atomic O on the TiN(100) surface, oxygen coverage of 1.4 nm⁻², most stable position
functional: RPBE on rescaled rev-vdW-DF2 geometries
remark: the same calculation in rev-vdW-DF2 missed its lab check on pure metals
oxygen chemisorption energy (gas reference: H₂O minus H₂, exothermic negative): -0.45 eV

the aqueous cleavage of the Si-O bond of Si(OSiH3)F2-OSiH3 (a cluster model of SiO2) by H3PO4, 6 further explicit waters, etchant at 1 mol/L, associative path
functional: r2SCAN-D4/SMD//B3LYP-D4
remark: this method missed its lab check
ΔGRC relative to isolated reactants (T = 25 °C): 25.9 kJ mol⁻¹
ΔG(separated reactants → TS1) for Si-O formation with 2 H transfers at 25 °C: 48.6 kJ mol⁻¹
free-energy difference at 25 °C (first intermediate, an adduct, minus separated reactants): 29.2 kJ mol⁻¹
G_rel of the 2nd TS (3 H transfers, T = 25 °C, zero at isolated reactants): 52.1 kJ mol⁻¹
Gibbs energy ΔG of the 2nd intermediate (addition complex) relative to the infinitely separated reactants at 25 °C: 59.3 kJ mol⁻¹
Gibbs free energy change from the isolated reactants to transition state 3 (silicon–oxygen bond scission) at 25 °C: 62.4 kJ mol⁻¹

hydroxylated rutile SnO2(110), with 4.7 terminal OH and 4.7 bridging OH per nm², surface O atom (bonded to H and Sn, and to In of the adsorbate; donating an H bond to O; 0.1 Å above the adsorbate-free surface's top heavy atom) beside the adsorbed product of the step O-InMe2* + H2O → O-InMe(OH)* + CH4 (earlier: InMe3 binds at O-H and loses Me as CH4), coverage 0.78 per nm²
functional: r2SCAN on r2SCAN+rVV10 geometries
remark: the product may have lower forms
ground-state q_Bader(O): -1.27 e
atoms-in-molecules (AIM) charge on O with the core vacancy present and its charge counted: -0.82 e

cubic In₂O₃, Cd on the In site, In site with C2 symmetry, charge state -1
functional: PBEsol
d_Cd–O (2 nearest O): 2.22 Å
Cd–O bond-stretching force constant (2 nearest O neighbours): 4.6 eV/Å²
3rd to 4th shortest Cd–O interatomic distance: 2.32 Å
k_stretch(Cd–O) for the 3rd–4th nearest O: 2.3 eV/Å²
Cd–O distance (5th to 6th nearest O atoms): 2.34 Å
radial spring constant between cadmium and the 5th to 6th closest oxygen atoms: 2.2 eV/Å²

amorphous gallium-zinc oxide (1:1 Ga:Zn), Ga atom (bonded to 4 O; 3.83 Å from the defect) at interstitial H (charge -1; as H on metal; nearest metals Zn at 1.7 Å, Zn at 1.8 Å, Zn at 2.3 Å, Zn at 2.4 Å and Zn at 2.7 Å)
functional: r²SCAN
remark: not checked against measurements; a learned potential made the glass; usually not the lowest form at this charge; includes a lasting rearrangement of the glass; without the cell's charged background, about 0.2 eV higher per unit of positive charge; with the core hole its sign may differ
initial-state Ga 1s core-level binding energy shift relative to the Ga average in the defect-free film: 0.08 eV
initial-state gallium 1s core-electron binding energy minus that of the same atom without the defect: 0.05 eV

amorphous gallium-zinc oxide (2:1 Ga:Zn), O atom (neighbours Ga at 1.84 Å (which has 4 O), Zn at 1.92 Å (5 O), Zn at 2.02 Å (4 O), Zn at 2.18 Å (4 O)), defect-free, melt-quenched sample 6, broadened by 1 eV, energy scale aligned to the experimental peak of ZnO
functional: LAK with a full core hole on r2SCAN geometries
remark: such values missed their lab check; a learned potential made the glass
O K-edge XANES peak energy (peak 5 of 5): 545.3 eV

α-Al₂O₃(0001) hydroxylated to 15.3 bridging OH/nm², reaction O-GaMe2* + H2O → O-GaMe(OH)* + CH4 (co-reactant's ligand exchange; following O-H* + GaMe3 → O-GaMe2* + CH4; the grafted Ga is bonded to one O and one OH of the surface), 1.37 nm² supercell
functional: transition-state theory on r2SCAN+rVV10
remark: this method missed its lab check on barriers
log10 reaction rate (s⁻¹ per free site, from the gas, 1 Torr, 100 °C): -2.3
log10 reaction rate (s⁻¹ per free site, from the gas, 1 Torr, 200 °C): -1.3
log10 reaction rate (s⁻¹ per free site, from the gas, 1 Torr, 300 °C): -0.7
log10 reaction rate (s⁻¹ per free site, from the gas, 1 Torr, 400 °C): -0.2
log10(kf/s⁻¹) at 100 °C starting from the adsorbed pre-reaction complex: -0.9
log10(kf/s⁻¹) at 200 °C starting from the adsorbed pre-reaction complex: 2.1

AlN (aluminum nitride), complex formed by Ca on the Al site and B on the Al site, charge 0, spin 1/2, about Cs symmetry, nucleus: Al with 4 N at 1.87 to 1.92 Å, 1.92 Å from the atom with the most spin
functional: HSE06
remark: the isotropic part lacks core polarization
²⁷Al principal hyperfine constant Aii (smallest in magnitude): -22.4 MHz
intermediate-magnitude principal component of A(²⁷Al): -25.4 MHz
largest-magnitude principal component of A(²⁷Al): -26.0 MHz

Si(110) covered with hydrogen except at the reacting site, band of the Si-H stretch of SiH bonded to Ge and two Si (one mode per cell) beside the reacting site before the step SiH2Cl2(g) → SiHCl2* + H* (at two bonded surface atoms (bare Ge and bare Ge)), cell area 1.3 nm²
functional: rev-vdW-DF2
vibrational frequency in the harmonic approximation: 2049 1/cm

aminated monoclinic HfO2(001), with 3.8 bridging NH2 and 3.8 bridging OH per nm², then modified (added HCl: 0.9 per nm²), recoil ejection of Cl from the surface, primary knock-on atom Cl, 0.25 Å deeper than the outermost atom, 1 Cl–Hf bond to the slab, directed along the normal toward vacuum, 1.06 nm² cell, 0 K
functional: HSE06 on r2SCAN geometries
remark: not checked against measurements
single-point removal energy of neutral Cl with no geometry optimization: 5.47 eV

reaction N2* → 2 N* on Si-terminated NbSi2(10-12) precovered with 5.9 N per nm², surface cell area 1.53 nm²
functional: r2SCAN+rVV10//rev-vdW-DF2
remark: the same calculation in rev-vdW-DF2 missed its lab check on clean surfaces' barriers; the surface itself rearranges; the layer rearranges into a lower form than its reference; counts from the reactant's rearranged layer
reaction barrier measured from the adsorbed reactant: 0.88 eV
Ea of the reverse step, with the products adsorbed apart as the reference: 2.08 eV

amorphous gallium-zinc oxide (5:1 Ga:Zn), Zn atom (bonded to 4 O at 1.92 to 2.04 Å), undefected host, quenched structure no. 7
functional: HSE06 on r2SCAN geometries
remark: such values missed their lab check; a learned potential made the glass
⁶⁷Zn quadrupole coupling C_Q (eQV_zz/h): -19.4 MHz

InGaZnO₄ (indium gallium zinc oxide) (P2/m), complex formed by a H interstitial and an In vacancy, cation-ordered structure, In site coordinated by 6 O, average distance 2.19 Å, total magnetic moment 1 μB for q = -1 and 0 μB for q = -2
functional: HSE06
remark: such values missed their lab check
effective phonon energy at charge -1, -1/-2 configuration coordinate: 27 meV
structural relaxation energy of the q = -2 state from the atomic positions of the q = -1 state: 1.21 eV
Huang–Rhys factor S for relaxation in charge state -2 from the geometry of charge state -1: 33
effective phonon energy at charge -2, -1/-2 configuration coordinate: 32 meV

stibnite S₃Sb₂ (Pnma), H interstitial
functional: r2SCAN+rVV10
net atomic charge of H from Bader analysis, defect charge state +1: 0.05 e
net atomic charge of H from Bader analysis, defect charge state -1: -0.35 e

first-order saddle point on the gas-phase protolysis pathway from Ti(NH₂)₂Br₂ + NH₃ to Ti(NH₂)₃Br + HBr, reaction path with spin multiplicity 1
functional: ωB97X-D3(BJ)
modulus of the imaginary frequency ω‡: 150 1/cm
sum of Hirshfeld charges on the atoms of the first reactant: -0.06 e

HfZrO4 (Pc), La on Zr's site next to N on O's site, polar orthorhombic phase, Hf and Zr in alternate (001) planes, charge +1, spin 1/2, on the O site with 2 Hf and 2 Zr at a mean 2.19 Å, about C1 symmetry, nucleus: La with 7 O at 2.26 to 2.73 Å and 1 N at 2.67 Å, part of the defect, 2.67 Å from the atom with the most spin
functional: PBEsol on HSE06 geometries
remark: the isotropic part lacks core polarization
¹³⁹La isotropic hyperfine coupling constant: -6.29 MHz
axial component T of the ¹³⁹La A-tensor (A∥ = a_iso + 2T): -2.28 MHz